amorphous Hf2Si2O5N2, reaction Si-N + H2 → Si-H + H-N of one molecule with one Si-N bond, at one 1.68 Å bond picked for a low transition state, with the attacked Si bonded to 2 O and 2 N, and the leaving N to 2 Si and 1 Hf at angles of 121° and 128° to the bond by PBE0-D3(BJ) on r²SCAN+rVV10 geometries (remark: a learned potential made the glass; the attacked bond doesn't fully break) -> calculated E_g (Γ point, TS) 5.41 eV, calculated supercell band gap at Γ in the product state 5.19 eV
Ta4N3 [I4/mmm], Ag on N's site, vacancy-ordered rock-salt structure, the lowest of the inequivalent sites by PBEsol on r²SCAN geometries (remark: not checked against measurements) -> defect formation energy of dissolved Ag, chemical potentials set by bulk Ag and N2 9.03 eV
non-crystalline In-Ga oxide of metal composition In:Ga = 2:1, O atom (bonded to 4 In; 3.65 Å from the defect) at an O vacancy (charge 0; the missing O was bonded to 3 In and 1 Ga; nearest metals In at 2.0 Å, In at 2.1 Å, In at 2.1 Å, Ga at 2.3 Å and Ga at 4.0 Å) by DFT-r2SCAN (remark: such values missed their lab check; a learned potential made the glass; it may ionize in a larger cell) -> oxygen-17 quadrupolar coupling C_Q -1.89 MHz, asymmetry η_Q of the quadrupole coupling tensor 0.14
dissociation of [Ta(C2O4)(OH)4]⁻ into [TaO(C2O4)(OH)3]²⁻ and H⁺ in water, ligand, in any protonation state: oxalate by ωB97M-V/C-PCM//B3LYP-D4 with no outer waters and a literature proton hydration energy (remark: the same calculation in ωB97M-V/SMD missed its lab check) -> acid ionization constant (pK_a) at 25 °C 8.4
amorphous InGaZnO_x (In/Ga/Zn molar ratio 2/3/1), O atom (bonded to 2 In and 2 Ga; to 1 In and 2 Ga without the defect; 2.54 Å from the defect) at interstitial H (charge -1; as H on metal; nearest metals Ga at 1.5 Å, Ga at 2.5 Å, Ga at 2.7 Å, In at 2.9 Å and In at 3.2 Å) by DFT-r2SCAN (remark: not checked against measurements; a learned potential made the glass; usually not the lowest form at this charge; without the cell's charged background, about 0.2 eV higher per unit of positive charge; with the core hole its sign may differ) -> O 1s binding energy shift in the initial-state approximation, relative to the O mean in the pristine film -0.13 eV, O 1s BE shift (initial state only, same atom, defective minus pristine) -0.23 eV
Si2N2O [Cmc21], C on N's site next to C on N's site, charge 0, spin 1, about C1 symmetry, nucleus: Si with 1 O at 1.62 Å, 2 N at 1.72 to 1.73 Å and 1 C at 1.80 Å, 4.15 Å from the atom with the most spin by r²SCAN on HSE06 geometries -> local spin population from Voronoi analysis 0.011 electrons
aqueous cleavage of the Si-O bond of Si(C(CH3)3)(OH)2-OSiH3 (a cluster model of a low-k film or a silane's monolayer) by HF2⁻, 3 extra explicit H2O, [etchant] = 1 M, associative pathway by ωB97M-V/SMD//B3LYP-D4 (remark: this method missed its lab check) -> Gibbs free energy barrier at 25 °C (largest rise from the reactants or any preceding minimum) 70.8 kJ mol⁻¹, log10 of the Eyring rate constant per bond (s⁻¹) at 25 °C and 1 M etchant 0.4, log_10 of the per-bond second-order Eyring rate constant (M⁻¹ s⁻¹) at 25 °C in the dilute limit 0.4
oxygen-vacancy–fluorine complex near the interface of Al2O3-capped GaN(0001), interface 1, GaN (0001) (Ga face)/amorphous Al2O3, d = 1.1 Å into the Al2O3 by DFT-HSE06 (remark: one site in one model; a metastable level; its depth differs with its charge; this method missed its lab check) -> (0/-1) charge transition level above the VBM of GaN 3.20 eV
BaF2(111) slab, ligand transfer F* + Hacac → acac* + HF, which hands acac to a top Ba atom (originally bonded to 7 F), A = 1.48 nm² per surface cell by ωB97M-V//r²SCAN+rVV10 (remark: r2SCAN+rVV10 missed its lab check on barriers; a lower path may exist) -> activation barrier relative to the adsorbed state 0.79 eV, transition-state energy relative to the separated reactants -0.10 eV, reverse activation energy from the adsorbed products 0.45 eV, E_a,overall (largest rise from any state to a later one, incl. desorption) 1.04 eV
the gas-phase dissociation CuCl(PF3) → CuCl + PF3 by CCSD(T)//ωB97X-D3(BJ) (remark: not checked against measurements) -> dissociation energy at 0 K 1.74 eV
diamond cubic silicon, substitutional As dopant complexed with a substitutional As dopant, net magnetization 0 μB (q = +2), 1 μB (q = +1) by DFT-r2SCAN (remark: the pair isn't bound at some charges; such barriers missed their lab check, and real ones can be far lower) -> Marcus barrier for conduction-band electron capture by the +2 charge state 0.20 eV, activation barrier for capture of a hole at charge +1, Marcus model 0.01 eV
decomposition of MoO2Cl2* to MoO2Cl* + Cl* over silicon-terminated tetragonal MoSi2(112) with preadsorbed hydrogen (7.3 atoms/nm²), lateral cell area: 1.24 nm² by harmonic transition-state theory on r²SCAN+rVV10//rev-vdW-DF2 (remark: the same calculation in rev-vdW-DF2 missed its lab check on clean surfaces' barriers; the surface itself rearranges; the layer rearranges into a higher form than its reference, and a lower one may exist; an adsorbed state may be short-lived; it may split as it lands; may be too fast, as any rise to the separated fragments isn't counted) -> log10(k_f/s⁻¹) at 200 °C 10.3, log10(k_f/s⁻¹) at 300 °C 10.7, log10(k_f/s⁻¹) at 400 °C 11.0
wurtzite zinc(II) oxide, Sn atom occupying a Zn lattice site complexed with an Ag atom occupying a Zn lattice site, charge +2, spin 1/2, about C1 symmetry, nucleus: Zn with 4 O at 1.94 to 2.00 Å, 3.05 Å from the atom with the most spin by r²SCAN on HSE06 geometries -> local spin population from Voronoi analysis 0.014 electrons
Al2O3/cation-terminated In0.5Ga0.5As(001), added Cl atom (bonded to 1 Ga at 2.26 Å; 0.5 Å into the amorphous Al2O3 from the interface) at a Ga dangling bond (backed by two As and one O) with added Cl (charge 0; 0.1 Å into the In0.5Ga0.5As from the interface) in a stack by PBEsol ΔSCF on HSE06 geometries (remark: atoms' shifts narrowly missed their lab check; one small model of the interface; the alloy is an ordered stand-in) -> Cl 2p3/2 line position on the binding-energy scale (In0.5Ga0.5As VBM at zero, calibrated to one measured line) 198.23 eV
fluorinated (111) surface of bixbyite Y2O3 with 3.1 bridging F atoms per nm², following adsorption of 3.1 HF per nm², removal of one surface atom as H2O(g), A = 1.94 nm² per surface cell by r²SCAN+rVV10 (remark: not checked against measurements; a rebuilt layer, which a real surface needn't reach; an upper bound) -> minimum removal energy over the sites sampled, any ligands coming from the surface 1.84 eV
low-density amorphous InGaZnO4 (5.24 g/cm³) with one O atom replaced by F, on a fourfold-coordinated O site with Zn (1.99, 2.00 Å) and In (2.05, 2.16 Å) neighbors in the defect-free host by DFT-HSE06 (remark: a learned potential made the glass; not checked against measurements; one site in one model; one of its charges may have a lower form; the ion has left its site, so it's more like an interstitial near a neutral vacancy; includes a lasting rearrangement of the glass) -> E_CBM - E(+/-) -0.52 eV
first intermediate in the aqueous cleavage of the Si-N bond of Si(OH)3-NHSi(OH)3 (a cluster model of silicon nitride) by HO2⁻ (keeping its O-O bond), 3 further explicit waters, etchant at 1 mol/L, associative path; at this point: adduct by B3LYP-D4/C-PCM -> Si-N bond distance (bond to the leaving group) 1.741 Å
zinc-blende GaAs [F-43m], Sn on Ga's site next to a vacancy of Ga, charge -1, spin 1/2, about C1 symmetry, nucleus: As with 3 Ga at 2.42 to 2.45 Å, 3.66 Å from the atom with the most spin by DFT-HSE06 (remark: probably depends on the cell's size; sensitive to the k-mesh; the isotropic part lacks core polarization; in a test radical the isotropic part was over 25% off the all-electron value) -> smallest-magnitude principal value of the ⁷⁵As hyperfine tensor 69.7 MHz, ⁷⁵As A-tensor principal value (second largest in magnitude) 71.1 MHz, largest-magnitude principal value of the ⁷⁵As hyperfine tensor 113 MHz
4H-silicon carbide, vanadium atom occupying a Si lattice site complexed with C on the Si site, 4H stacking, defect charge +1, Si site with 4×C at 1.88 to 1.89 Å plus Si site with 4×C at 1.89 to 1.90 Å by DFT-r2SCAN (remark: such values missed their lab check; the frozen core may make Si's shifts 10 to 20% too large) -> initial-state Si 2p core-level shift (CLS) in binding energy vs. pristine bulk, mean over 2 atoms 2.6 Å from the defect centre 0.53 eV, initial-state Si 2p core-level shift (CLS) in binding energy vs. pristine bulk, mean over 4 atoms 4.0 Å from the defect centre 0.29 eV, Si 2p binding energy shift relative to defect-free bulk in the initial-state approximation (single atom 4.5 Å from the defect centre) 0.24 eV
the aqueous cleavage of the Si-O bond of Si(OSi(OH)3)2F-OSi(OH)3 (a cluster model of SiO2) by OH⁻, 3 further explicit waters, etchant at 1 mol/L, an alternative to the lowest path found, associative path by ωB97M-V/C-PCM//B3LYP-D4 (remark: this method missed its lab check) -> Gibbs free energy barrier at 25 °C (largest rise from the reactants or any preceding minimum) 59.2 kJ mol⁻¹
subsurface interstitial O under the stepped Rh(211) surface, the most weakly bound atom of an adsorbed layer of 9.9 O atoms/nm² (7 per cell), with the others left on the surface, most stable site 2.15 to 4.3 Å deep by rev-vdW-DF2 -> height h of O above the top atoms of the bare surface -2.91 Å, distance from the oxygen atom to its nearest rhodium neighbor 1.92 Å, distance from O to its nearest O neighbor in the adlayer 4.23 Å, QTAIM charge of O -0.81 e
monoclinic HfO2 [P21/c], Sn on Hf's site next to interstitial O, charge -1, spin 1/2, about C1 symmetry, nucleus: O with 2 O at 2.04 to 2.31 Å and 3 Hf at 2.10 to 2.34 Å, part of the defect and with the most spin by DD-PBE0 on HSE06 geometries (remark: this charge is never the stable one) -> Fermi contact hyperfine coupling a_iso of ¹⁷O -52.3 MHz, ¹⁷O dipolar hyperfine coupling T (A∥ = a_iso + 2T) -96.5 MHz, ¹⁷O quadrupole coupling constant -8.71 MHz, local spin population from Voronoi analysis 0.593 electrons
reaction H2* + Cl* → HCl* + H* on Si-terminated PtSi(011) (axes b < a < c) precovered with 6.3 Cl per nm², lateral cell area: 1.58 nm² by harmonic transition-state theory on r²SCAN+rVV10//rev-vdW-DF2 (remark: the same calculation in rev-vdW-DF2 missed its lab check on clean surfaces' barriers; the layer rearranges into a higher form than its reference, and a lower one may exist) -> common logarithm of the rate constant of the forward reaction in s⁻¹ per site, at 200 °C and unit coverages 2.5, common logarithm of the rate constant of the forward reaction in s⁻¹ per site, at 300 °C and unit coverages 3.6, common logarithm of the rate constant of the forward reaction in s⁻¹ per site, at 400 °C and unit coverages 4.3
TS2 (Si–N bond cleavage, SiCN model cluster SiF3-N(CH3)SiH3, aqueous HF + H3O⁺ etchant), 3 further explicit waters, etchant at 1 mol/L, its parts already together, associative path; at this point: H transfer by B3LYP-D4/C-PCM -> Si-N bond distance (bond to the leaving group) 1.784 Å, imaginary frequency (absolute value) 602 1/cm
otherwise clean Si(001)-(2×1) with one P substituent in the nearest equivalent top site unbonded to the site, reaction SiH2Cl* → SiH2* + Cl* (decomposition of an adsorbed fragment; the group's Cl moves to a surface Si atom that is three or more bonds from its site, and its Si atom bonds to a surface Si atom that is two bonds from its site) at the two atoms of one dimer (Si-SiH2Cl and Si-Cl), lateral cell area of 2.36 nm² by r²SCAN+rVV10 (remark: the reference surface relaxed to a lower form) -> ZPE correction to E_a -0.02 eV
tetragonal titanium trialuminide [I4/mmm], He trapped at a vacancy of Al, Al vacancy plus He, lowest of the inequivalent sites, 4 Ti and 8 Al around it, vacancy formation energy included, He relative to He gas, removed Al relative to pure Al by r²SCAN+rVV10 on rescaled r²SCAN geometries (remark: not checked against measurements) -> E_sol (no ZPE) 3.51 eV, ZPE-corrected solution energy (ZPE from r2SCAN) 3.57 eV
cubic niobium metal [Im-3m], substitutional Cr dopant by optB86b-vdW on r²SCAN geometries -> μ(Cr) 1.07 μ_B
reactant-side complex (gas-phase protolysis, ZrCl4 + CH3CH2OH → Zr(CH3CH2O)Cl3 + HCl), S = 0 by r²SCAN-D4//ωB97X-D3(BJ) (remark: not checked against measurements) -> enthalpy relative to the separated reactants at 298 K -78.2 kJ mol⁻¹
intermediate of the gas-phase reaction Hf(CH3O)3Cp + SiH(OSiH3)3 → HfH(CH3O)2Cp + Si(OCH3)(OSiH3)3, singlet, with both the old and the new bonds; second reactant: a molecular model of a hydride; surface modeled: silica by PW6B95-D3(BJ)//ωB97X-D3(BJ) (remark: not checked against measurements) -> enthalpy relative to the separated reactants at 298 K -21.4 kJ mol⁻¹
Pca2₁ HfO2 with 3.12% Be on cation sites, compensated by vacancies on 1.56% of O sites, film constrained in plane to the (111) net of the polar phase, biaxially strained by 0%, own lowest-energy orientation, alloy modeled by one Hf31BeO63 SQS by r²SCAN+rVV10 -> V/N_cation 33.09 Å³, in-plane film stress, averaged over the two in-plane directions (tensile > 0) -0.3 GPa
a single Pt adatom at a B step (with a triangular microfacet) of Pd(111) by transition-state theory on PBEsol (remark: the same calculation in r2SCAN+rVV10 missed its lab check on barriers; the adatom is metastable, as it's lower once it enters or rearranges the surface; the program warned about an electronic state; the prefactor is assumed, and may be tenfold off) -> rate constant k(25 °C) per path for descent of the step by the exchange mechanism 3.5e+08 s⁻¹, rate constant k(100 °C) per path for descent of the step by the exchange mechanism 1.9e+09 s⁻¹, rate constant k(250 °C) per path for descent of the step by the exchange mechanism 1.4e+10 s⁻¹, rate constant k(400 °C) per path for descent of the step by the exchange mechanism 4e+10 s⁻¹
Ge_i near the HfO2/SiO2/Si0.75Ge0.25(001) interface (Si0.75Ge0.25 strained to Si), 0.3 Å into the Si0.75Ge0.25 from interface 4, the lower (001) face of Si0.75Ge0.25 against SiO2, bonded to 3 Ge + 2 Si at charge +2, bonded to 1 Ge + 1 H + 1 Si at charge -1 by TASK (remark: one site in one model; shallow levels aren't counted; the defect moves or rebonds away from this site) -> equilibrium defect charge state across the full band gap of Si0.75Ge0.25 0.00 e